β-Ga₂O₃ (gap: G0W0) was studied in the Bethe-Salpeter equation (on r2SCAN's bands, from G0W0's gap), where its calculated photon energy of the first bright exciton (counted from G0W0's gap) equals 4.68 eV.
cubic Sc₂O₃ [Ia-3] was studied in the Bethe-Salpeter equation (on r2SCAN's bands, from G0W0's gap), where its calculated photon energy of the first bright exciton (counted from G0W0's gap) equals 6.23 eV.
NdBiAl₂O₆ [Imm2] was studied in the Bethe-Salpeter equation (on r2SCAN's bands, from G0W0's gap) (remark: 4f levels left out), where its calculated photon energy of the first bright exciton (counted from G0W0's gap) equals 4.71 eV.
K₂TiSi₃O₉ [R3] was studied in the Bethe-Salpeter equation (on r2SCAN's bands, from G0W0's gap), where its calculated photon energy of the first bright exciton (counted from G0W0's gap) equals 4.62 eV.
rock salt SrO was studied in the Bethe-Salpeter equation (on r2SCAN's bands, from G0W0's gap), where its calculated photon energy of the first bright exciton (counted from G0W0's gap) equals 5.23 eV.
C₆ON₄ [P2₁/c] was studied in the Bethe-Salpeter equation (on r2SCAN's bands, from G0W0's gap), where its calculated photon energy of the first bright exciton (counted from G0W0's gap) equals 6.30 eV.
Within the Bethe-Salpeter equation (on r2SCAN's bands, from G0W0's gap), Ca4Nb6O19 [I23] is found to have a calculated photon energy of the first bright exciton (counted from G0W0's gap) of 3.53 eV.
Ba₃GeO₄ [Pmn2₁] was studied in the Bethe-Salpeter equation (on r2SCAN's bands, from G0W0's gap), where its calculated photon energy of the first bright exciton (counted from G0W0's gap) equals 3.54 eV.
RhBO₃ [R-3c] was studied in the Bethe-Salpeter equation (on r2SCAN's bands, from G0W0's gap), where its calculated photon energy of the first bright exciton (counted from G0W0's gap) equals 2.69 eV.
Ca₃Ga₂O₆ [R-3m] (gap: G0W0) was studied in the Bethe-Salpeter equation (on r2SCAN's bands, from G0W0's gap), where its calculated photon energy of the first bright exciton (counted from G0W0's gap) equals 4.61 eV.
Li₃BO₃ [P2₁/c] was studied in the Bethe-Salpeter equation (on r2SCAN's bands, from G0W0's gap), where its calculated photon energy of the first bright exciton (counted from G0W0's gap) equals 8.37 eV.
ferroelectric LiTaO3 [R3c] was studied in the Bethe-Salpeter equation (on r2SCAN's bands, from G0W0's gap), where its calculated photon energy of the first bright exciton (counted from G0W0's gap) equals 5.42 eV.
Within the Bethe-Salpeter equation (on r2SCAN's bands, from G0W0's gap), Pr₂O₂S [P-3m1] (remark: 4f levels left out) is found to have a calculated photon energy of the first bright exciton (counted from G0W0's gap) of 4.63 eV.
Within the Bethe-Salpeter equation (on r2SCAN's bands, from G0W0's gap), Ba₃Sc₄O₉ [R-3m] is found to have a calculated photon energy of the first bright exciton (counted from G0W0's gap) of 5.29 eV.
RbHoBr4 [C2/c] was studied in the Bethe-Salpeter equation (on r2SCAN's bands, from G0W0's gap) (remark: 4f levels left out), where its calculated photon energy of the first bright exciton (counted from G0W0's gap) equals 5.98 eV.
Within the Bethe-Salpeter equation (on r2SCAN's bands, from G0W0's gap), SrBiO3 [P21/c] is found to have a calculated photon energy of the first bright exciton (counted from G0W0's gap) of 1.92 eV.